{"formula": "a-GeAsSbTe (atomic ratio Ge:As:Sb:Te = 27:12:10:51)", "xc": "r2SCAN+rVV10", "remark": "a learned potential made the glass", "volumetric mass density [g/cc]": 5.443, "Young's modulus [GPa]": 22.5, "average coordination number Z": 2.80, "average bond length d_avg [angstrom]": 2.684, "formation energy [eV/atom]": 0.0512}
{"formula": "a-Ti22.7Zr10.7O66.7", "xc": "r2SCAN+rVV10", "remark": "a learned potential made the glass", "volumetric mass density [g/cc]": 4.422, "Young's modulus [GPa]": 122, "average coordination number of the cations": 5.97, "average bond length d_avg [angstrom]": 2.013, "formation energy [eV/atom]": -3.41}
{"formula": "a-Si3.3Te30O66.7", "xc": "r2SCAN+rVV10", "remark": "a learned potential made the glass", "volumetric mass density [g/cc]": 5.377, "Young's modulus [GPa]": 46.3, "average coordination number of the cations": 4.08, "average bond length d_avg [angstrom]": 1.934, "formation energy [eV/atom]": -1.26}
{"formula": "amorphous Hf66Ta16Al10Si8 oxide", "xc": "r2SCAN+rVV10", "remark": "a learned potential made the glass", "volumetric mass density [g/cc]": 8.024, "Young's modulus [GPa]": 119, "average coordination number of the cations": 5.90, "average bond length d_avg [angstrom]": 2.036, "formation energy [eV/atom]": -3.48}
{"formula": "a-Zn20.4Si12.5In8.7O58.4", "xc": "r2SCAN+rVV10", "remark": "a learned potential made the glass", "volumetric mass density [g/cc]": 4.845, "Young's modulus [GPa]": 86.1, "average coordination number of the cations": 4.43, "average bond length d_avg [angstrom]": 1.936, "formation energy [eV/atom]": -2.12}
{"formula": "amorphous Ge40As13S31Te16", "xc": "r2SCAN+rVV10", "remark": "a learned potential made the glass", "volumetric mass density [g/cc]": 4.285, "Young's modulus [GPa]": 29.9, "average coordination number Z": 2.92, "average bond length d_avg [angstrom]": 2.438, "formation energy [eV/atom]": -0.0776}
{"formula": "amorphous As21In17Ag5Se57", "xc": "r2SCAN+rVV10", "remark": "a learned potential made the glass", "volumetric mass density [g/cc]": 5.144, "Young's modulus [GPa]": 24.1, "average coordination number Z": 3.13, "average bond length d_avg [angstrom]": 2.585, "formation energy [eV/atom]": -0.247}
{"formula": "amorphous Al50Ta37Si13 oxide", "xc": "a learned potential", "volumetric mass density [g/cc]": 4.728, "atom density [atoms/nm³]": 72.65, "average coordination number of the cations": 4.714}
{"formula": "TiCaMo amorphous alloy (atomic ratio Ti:Ca:Mo = 54:38:8)", "xc": "r2SCAN", "remark": "a learned potential made the glass", "volumetric mass density [g/cc]": 3.048, "average coordination number Z": 12.0, "average bond length d_avg [angstrom]": 3.277, "formation energy [eV/atom]": 0.258}
{"formula": "amorphous Nb54La46 oxide", "xc": "r2SCAN+rVV10", "remark": "a learned potential made the glass", "volumetric mass density [g/cc]": 5.396, "Young's modulus [GPa]": 72.8, "average coordination number of the cations": 6.53, "average bond length d_avg [angstrom]": 2.253, "formation energy [eV/atom]": -3.31}
{"formula": "a-GeSiSe (atomic ratio Ge:Si:Se = 5:13:82)", "xc": "r2SCAN+rVV10", "remark": "a learned potential made the glass", "volumetric mass density [g/cc]": 3.891, "Young's modulus [GPa]": 12.1, "average coordination number Z": 2.36, "average bond length d_avg [angstrom]": 2.335, "formation energy [eV/atom]": -0.155}
{"formula": "a-Si31.8Ca7.9O38N22.3", "xc": "r2SCAN+rVV10", "remark": "a learned potential made the glass", "volumetric mass density [g/cc]": 2.710, "Young's modulus [GPa]": 112, "average coordination number of the cations": 4.39, "average bond length d_avg [angstrom]": 1.891, "formation energy [eV/atom]": -2.29}